crystal	system	functional	remark	passivation reaction energy (negative if exothermic) exchanging atoms with O2 molecules and H2 molecules (Fermi level at mid-gap of 4H-SiC) [eV]	passivation reaction energy (negative if exothermic) from H2O, releasing 1/2 H2 (Fermi level at mid-gap of 4H-SiC) [eV]
Si dangling bond (backed by three C) with added OH near the interface of SiO2 on the polar faces of 4H-SiC (model 2)	0.8 Å into the 4H-SiC from interface 1, the Si face, (0001), of 4H-SiC against SiO2	HISS	one site in one model; the site was built around H, so may be tight; a lower structure may be missing; its depth differs with its charge; not checked against measurements	-4.43	-1.67